Calculated properties

Within transition-state theory on rev-vdW-DF2//r2SCAN+rVV10, the reaction O-H* + Ru(dmpd)2 → O-Ru(dmpd)* + Hdmpd (Ru(dmpd)2 = bis(2,4-dimethylpentadienyl)ruthenium) on amorphous SiO2 with 4.1 OH per nm² (1.45 nm² cell, gas at 10 Pa) (remark: not checked against measurements; one patch of a glass that a learned potential made; the slab has a lower form) is found to have an Arrhenius activation energy of the gaseous product's desorption step, 250 °C of 1.39 eV and a log10(k$_{des}$/s⁻¹) of the gaseous product at 250 °C of 6.3.